Q: What does DFT-r2SCAN give for NaLiTmTl$_5$ (P4/mmm) (remark: 4f levels left out)?
A: The calculated band gap is 0.00 eV.

Q: What does DFT-r2SCAN give for SrCu (Cmcm)?
A: The electrical resistivity due to phonon scattering at 300 K along the least resistive direction is 9.62 μΩ-cm, the resistivity anisotropy ρ$_{max}$/ρ$_{min}$ is 2.49, the phonon contribution to the resistivity at 77 K (Ziman formula, r2SCAN meta-GGA) is 2.94 μΩ-cm, the temperature coefficient of the phonon-limited resistivity at 300 K in r2SCAN is 0.34 % per K, the Drude relaxation time at 300 K (r2SCAN) is 18.2 fs and the intraband plasma energy at the r2SCAN level is 4.35 eV.